Simulation summary

Cs2Al4O7 in C2 was studied in r2SCAN meta-GGA, where its density equals 3.92 g/cm³, its energy above competing phases equals 58 meV/atom and its cohesive energy equals 5.66 eV/atom.
rubidium ferrite (RbFeO2) in I-42d was studied in DFT (PBE), where its net moment equals 0.00 μB per atom.
Within DFT (PBE), Ti2TaC2 in C2/m is found to have a volume of 12.4 Å³ per atom.
Within G0W0@r2SCAN, before the exciton, K2SnGe2O7 in C2/c is found to have a theoretical band gap by G0W0, before the exciton of 5.54 eV.
Within r2SCAN meta-GGA, V3O5(OH) in Cm is found to have a volume of 9.6 Å³ per atom.
Ba2TaMoO6 in Fm-3m was studied in r2SCAN meta-GGA, where its bulk modulus equals 173 GPa.
Within DFT (PBE), NpCu2Ge2 in I4/mmm is found to have an energy of formation of -0.19 eV per atom.
CaLa2O4 in R-3m was studied in DFT (PBE), where its density equals 5.57 g/cm³ and its cohesive energy equals 6.46 eV/atom.
LiSc3Al3Si2 in P-62m was studied in r2SCAN meta-GGA, where its net moment equals 0.00 μB per atom.
Within HSE06 hybrid DFT, LiMo2S4F in P-3m1 is found to have a theoretical least direct gap of 2.10 eV.
cesium platinum iodide (Cs2PtI6) in Fm-3m was studied in r2SCAN+rVV10, where its theoretical gap's slope with the logarithm of the volume equals 2.62 eV, its gap's slope with pressure equals -180.0 meV per GPa and its theoretical least direct gap's slope with the logarithm of the volume equals 2.51 eV.
Within r2SCAN meta-GGA, cobalt dioxide (CoO2) in Pnnm (spin-paired calculation) is found to have a density of 6.02 g/cm³, a cohesive energy of 4.53 eV/atom and a states at Fermi level of 1.274 per eV per atom.
Within r2SCAN meta-GGA, RbNaO2 in P63/mmc is found to have an energy of formation of -1.15 eV per atom.
Fe7NiN2 in Fm-3m was studied in r2SCAN meta-GGA, where its largest atomic moment equals 3.10 μB, its magnetisation equals 2.11 T, its size of the spin polarisation at Fermi level equals 42 % and its lead of parallel spins over the best other order equals 87 meV per magnetic atom.
Within r2SCAN meta-GGA, beryllium (Be) in Pnma is found to have an energy of formation of 0.06 eV per atom.
Within r2SCAN+rVV10, VNi2Sb2 in I-42d is found to have an energy of formation of -0.17 eV per atom.